* IrRhPd₂ (space group C2/m), (010)-oriented surface, 4.1 Å film: DFT-PBEsol mean distance to the nearest neighbour 2.581 Å, distance between the film's outermost nuclei 2.719 Å, shortest distance between two atoms 2.413 Å
* CdZnSe₂ (space group R3m), (112̄0)-oriented surface, 8.3 Å film: DFT-PBEsol mean distance to the nearest neighbour 2.454 Å, distance between the film's outermost nuclei 6.944 Å, shortest distance between two atoms 2.386 Å